DFT results

Hf7Nb42Ge23 (space group Pm); r²SCAN; density: 8.98 g/cm³; decomposition energy (negative if stable): 125 meV per atom; E_coh per atom: 6.03 eV/atom; DOS(E_F): 0.72 per eV per atom
Sr5Ir16O32 (space group Cm); r²SCAN; density: 8.74 g/cm³; decomposition energy (negative if stable): 195 meV per atom; E_coh per atom: 5.17 eV/atom; DOS(E_F): 0.25 per eV per atom
Co12Ni17 (space group I-43m); r²SCAN; density: 9.04 g/cm³; decomposition energy (negative if stable): 82 meV per atom; E_coh per atom: 4.62 eV/atom; DOS(E_F): 0.79 per eV per atom
angelellite (Fe4O3(AsO4)2) (space group P-1); r²SCAN; density: 4.81 g/cm³; decomposition energy (negative if stable): 0 meV per atom; E_coh per atom: 4.80 eV/atom [experiment: density = 4.95 g/cm³ (angelellite, measured specific gravity, natural mineral with some Sb)]